An isolated sheet of NbTiS₄ was studied in DFT-PBE (remark: without LO-TO splitting), where its highest zone-center phonon frequency equals 376 cm⁻¹.